Task: estimate the r2SCAN result for the (100) facet of cubic Cu7Si in Fm-3m, cubic (terminated by 4 Cu over Cu3Si and, on the other side, terminated by Cu3Si over 4 Cu).
Answer: mean surface excess energy per unit area 1.67 J/m² and isotropic part of the mean tensile surface stress 1.7 N/m